Calculated properties

Q: What does HSE06 give for F on O's site next to Mg on Al's site in θ-Al2O3 [C2/m] (charge +1, spin 1/2, on the O site with 3 Al at a mean 1.83 Å and the Al site with 6 O at a mean 1.93 Å, about C1 symmetry, nucleus: Al with 6 O at 1.87 to 1.98 Å, 1.98 Å from the atom with the most spin) (remark: HSE06, which gave the structure, may spread the hole too far; the isotropic part lacks core polarization)?
A: The isotropic ²⁷Al HFCC is -15.0 MHz and the ²⁷Al anisotropic hyperfine constant b (A∥ = a + 2b) is 1.00 MHz.

Q: What does HSE06 ΔSCF on r2SCAN+rVV10 geometries give for a C atom (in C3H9O4Si; bonded to 3 H and Si) of the adsorbed product of the step O-SiMe2(OMe)* + O3 → O-SiMe(OMe)(OOOMe)* (earlier: SiMe2(OMe)2 binds at O-H and loses OMe as MeOH) on α-cristobalite SiO2(101) surface with 4.9 single silanol groups per nm² (coverage 0.61 per nm²) (remark: its lab check passed, but had no case like this; the product may have lower forms)?
A: The C 1s binding energy (referenced to the vacuum level of the adsorbate-free surface, calibrated to one measured line) is 290.35 eV.